DFT results

Crystal  Space group  Theory  Remark  ω_max(Γ) [cm^-1]
AlGa2BAs4  No. 156  r2SCAN  without LO-TO splitting  614